Calculated properties

RhGe (Pnma), shear strain of +0.75% between the [010] and [001] directions | r²SCAN | density of states within about 0.2 eV of the Fermi level 0.455 states/eV per atom | energy relative to the unstrained cell 0.207 meV/atom | shear stress 0.626 GPa